First-principles data

MgLaAg$_2$Al (space group I-4m2)
functional: HSEsol
remark: without LO-TO splitting
highest phonon wavenumber at q = 0 (without LO–TO splitting): 267 cm-1